DFT results

CoNiP4 (P2/m); r²SCAN; density: 4.99 g/cm³; energy above competing phases: 33 meV/atom; cohesive energy: 4.28 eV/atom; states at Fermi level: 0.18 per eV per atom
PbSnO3 (P63mc); r²SCAN; density: 6.91 g/cm³; energy above competing phases: 202 meV/atom; cohesive energy: 4.36 eV/atom; vs measured: PbSnO3 (phase not stated): density 8.1 g/cm³
TiW4Si3 (I4/mcm); r²SCAN; density: 12.53 g/cm³; energy above competing phases: 106 meV/atom; cohesive energy: 6.55 eV/atom; states at Fermi level: 0.61 per eV per atom
CaPbSe2 (P4/mmm); r2SCAN+rVV10; density: 6.09 g/cm³; energy above competing phases: 16 meV/atom; cohesive energy: 4.17 eV/atom